Calculated properties

Hf2TiMoN4 (P4mm) by PET-OMAD-S (machine-learned potential) → volume 10.6 Å³/atom
W₅Si₃ (#140), ε_[001] = +2%, uniaxial by LDA → volume 14.1 Å³/atom
GaInAg₂Se₄ (#82) by PET-MAD-S 1.6+D3(BJ) (machine-learned potential) → volume 25.9 Å³/atom
Hg₆PAs (#187) by PBE+D3(BJ) → volume 22.2 Å³/atom